Calculated properties

Calculations on a (10$\bar{1}$0)-oriented surface of Co$_2$Ag (space group P$\bar{3}$m1) (4.5 Å thick film) with PBEsol+DMFT yield a computed bandgap energy of 0.00 eV. With DFT-r2SCAN, we obtain for a (11$\bar{2}$0)-oriented surface of Cd$_4$ZnSSe$_4$ (space group R3m) (8.4 Å thick film) a computed bandgap energy of 1.92 eV.